ωB97M-V//r²SCAN+rVV10 run on CH2F2 adsorbed on the α-cristobalite SiO2 (101) surface (4.9 single silanols nm⁻²), coverage 0.61 × 10¹⁴ cm⁻², molecular state (remark: the same calculation in r2SCAN+rVV10 missed its lab check) finished: adsorption energy (negative if bound) = -0.35 eV
ωB97M-V//r²SCAN+rVV10 run on SiH4 adsorbed on Si(100)-(2×1), with one Cl on each dimer atom, coverage 0.85 per nm², intact (remark: not checked against measurements) finished: adsorption energy (negative if bound) = -0.16 eV
RPBE//rev-vdW-DF2 run on SiBr4 adsorbate on Mo5Si3(110), Si-terminated (remark: the same calculation in rev-vdW-DF2 missed its lab check) finished: adsorption energy (negative if bound) = 0.28 eV, formation energy (against HBr(g), SiH4(g) and H2(g)) = -2.35 eV
RPBE-D3//r²SCAN+rVV10 run on RuCpEt(CO)2 adsorbed on hydroxylated monoclinic HfO2(-111), with 2.3 terminal OH and 2.3 bridging OH per nm², coverage 0.76 × 10¹⁴ cm⁻², molecular state (remark: not checked against measurements) finished: adsorption energy (negative if bound) = -0.94 eV
r²SCAN+rVV10 run on InCl3 on C-type (bixbyite) In2O3(111) after fluorination to 10.1 F per square nanometre, coverage 0.56 × 10¹⁴ cm⁻², molecular state (remark: not checked against measurements; one of several forms of this termination; counts from the monomer, though the vapour can be largely dimers; a bond of the surface opens) finished: adsorption energy (negative if bound) = -2.47 eV
ωB97M-V//r²SCAN+rVV10 run on acetylacetone (enol) adsorbed on fluorinated α-Al2O3(0001), with 15.3 bridging F per nm², coverage 0.73 × 10¹⁴ cm⁻², molecular state (remark: not checked against measurements) finished: adsorption energy (negative if bound) = -0.51 eV
rev-vdW-DF2//r²SCAN+rVV10 run on Mo(C6H6)2 on an initially clean (111) surface of Cu2O, coverage 0.81 × 10¹⁴ cm⁻², molecular state (remark: not checked against measurements; at best metastable, as a reacted form is lower in r2SCAN+rVV10) finished: adsorption energy (negative if bound) = -1.06 eV
r²SCAN+rVV10 in VASP run on Sn(NMe2)4 adsorbed on β-Si3N4(0001) with 6.0 F and 6.0 NH per nm², coverage 0.67 per nm², intact (remark: not checked against measurements) finished: adsorption energy (negative if bound) = -0.73 eV
HSE06-D3//r²SCAN+rVV10 run on SF6 adsorbed on bare β-Ga2O3(010), coverage 0.73 per nm², intact (remark: not checked against measurements; the surface is metastable, as it has a lower form) finished: adsorption energy (negative if bound) = -0.35 eV
HSE06-D3//r²SCAN+rVV10 run on adsorption system of GeH4 on hydroxylated TiO2(001) (anatase), 4.7 terminal OH nm^-2, coverage 0.78 × 10¹⁴ cm⁻², molecular state (remark: not checked against measurements; the real surface's reconstruction is left out) finished: adsorption energy (negative if bound) = -0.36 eV
RPBE-D3//r²SCAN+rVV10 run on TaCl5 adsorbed on Ge(100)-(2×1), with one H on each dimer atom, coverage 0.78 per nm², intact (remark: not checked against measurements) finished: adsorption energy (negative if bound) = -0.82 eV
RPA@PBEsol//r²SCAN+rVV10 run on AlCl3 on an initially clean (100) surface of TiN, coverage 0.86 × 10¹⁴ cm⁻², molecular state (remark: not checked against measurements; counts from the monomer, though the vapour can be largely dimers) finished: adsorption energy (negative if bound) = -2.68 eV